Calculated properties

trigonal Bi₅Mg₆Ba₃Sb [P3m1] by HSE => volume 33.8 Å³ per atom